DFT results

compound & symmetry & method & refractive index at long wavelengths & electronic permittivity & refractive index at 589 nm & birefringence at long wavelengths & birefringence at 589 nm & onset of direct absorption at 1 per μm [eV] \\
\hline
MnGeOTe & P21/m & r2SCAN shifted to the HSE06 gap & 3.12 & 9.75 & 3.98 & 0.408 & 1.122 & 2.03 \\